Calculated properties

We ran DFT (LDA) on C6Si3Ta2Ti in P3m1 (remark: doubtful: it includes the strain energy of another functional's geometry) and found that its ΔE_f is 0.02 eV/atom.
We ran optB86b-vdW on Y3Co4As4 in Immm (remark: doubtful: it includes the strain energy of another functional's geometry) and found that its ΔE_f is -0.86 eV/atom.
When Al2FePt in P4/mmm is calculated with DFT (LDA), the ΔE_f is -0.79 eV/atom.
We ran DFT-r2SCAN on Ga5Ti3 in Pmmm and found that its ΔE_f is -0.49 eV/atom.
We ran DFT (LDA) on GaInK2Sb2 in Cm and found that its ΔE_f is -0.37 eV/atom.
When Zr2NiGeSi in C2/m is calculated with DFT-r2SCAN, the ΔE_f is -0.92 eV/atom.
We ran DFT-PBEsol on Co4PSi3Y2 in P4mm and found that its ΔE_f is -0.98 eV/atom.
We ran MACE-MPA-0+D3(BJ) (machine-learned potential) on Ga3In3S2Te4 in Cm and found that its ΔE_f is -0.35 eV/atom.